DFT results

We ran r²SCAN on AuCd-type MoIr and found that its theoretical density is 16.25 g/cm3, its decomposition energy ΔE<sub>d</sub> (compound minus competing phases) is -71 meV/atom, its energy of cohesion is 6.70 eV/atom and its density of states at the Fermi level is 0.65 per eV per atom. We ran HSE06 with spin-orbit coupling where it matters, averaged at 300 K, over all directions on SrZn<sub>2</sub>N<sub>2</sub> in P-3m1, No. 164 and found that its average hole effective mass (HSE06) is 0.75 m₀. When a neutral O-site vacancy (V<sub>O</sub>) in CaGeO<sub>3</sub> wollastonite in P-1, No. 2 is calculated with HSE, the net moment change per monovacancy (ΔM<sub>vac</sub>) is 0.00 μB. We ran r²SCAN on Zr<sub>3</sub>TiPb<sub>2</sub>N<sub>2</sub> in P3m1, No. 156 and found that its theoretical density is 9.18 g/cm3, its decomposition energy ΔE<sub>d</sub> (compound minus competing phases) is 76 meV/atom, its energy of cohesion is 5.70 eV/atom and its density of states at the Fermi level is 0.47 per eV per atom. When Cs<sub>2</sub>NaInF<sub>6</sub> in Fm-3m, No. 225 is calculated with r2SCAN0, the ΔH<sub>f</sub> is -3.08 eV/atom. When Mg<sub>2</sub>InPN<sub>4</sub> in Pmn2<sub>1</sub>, No. 31 is calculated with r²SCAN, the V/N is 11.9 Å3/atom. We ran r2SCAN+rVV10 on NaInCl4 in C2/m and found that its theoretical density is 3.07 g/cm3, its decomposition energy ΔE<sub>d</sub> (compound minus competing phases) is 18 meV/atom and its energy of cohesion is 3.18 eV/atom. When Zr3Al2 in P42/mnm is calculated with r2SCAN+rVV10, the bulk modulus K is 113 GPa. We ran r²SCAN on a (10-10) slab of Sc<sub>2</sub>AsSe in P6<sub>3</sub>/mmc, No. 194 and found that its E<sub>surf</sub> is 0.90 J/m². We ran r²SCAN on Fe<sub>9</sub>Ir<sub>3</sub>B<sub>4</sub> in Pm, No. 6 and found that its magnetic moment per atom is 1.52 μB/atom. We ran r²SCAN on Sc4TaN5 in R-3m and found that its magnetic moment per atom is 0.00 μB/atom. When CuBe<sub>7</sub>Sn<sub>8</sub>As<sub>16</sub> in I-4, No. 82 is calculated with r2SCANh, the theoretical density is 5.30 g/cm3 and the decomposition energy ΔE<sub>d</sub> (compound minus competing phases) is 16 meV/atom. We ran r²SCAN on NaAg<sub>7</sub>Cr<sub>8</sub>Hf<sub>8</sub>S<sub>32</sub> in Fmm2, No. 42 and found that its calculated electronic band gap is 1.12 eV. When Tl<sub>2</sub>SeS in Fmmm, No. 69 is calculated with DD-r2SCANH with spin-orbit coupling, the DD-r2SCANH minimum direct gap minus fundamental gap is 0.41 eV. We ran HSE on Ba<sub>16</sub>Al<sub>31</sub>SbO<sub>64</sub> in P1, No. 1 and found that its calculated E<sub>g</sub> (with SOC) is 4.19 eV. We ran r²SCAN on the (10-10) surface of Zr3SiC2 in P63/mmc and found that its E<sub>vac</sub> − E<sub>F</sub> is 3.20 eV.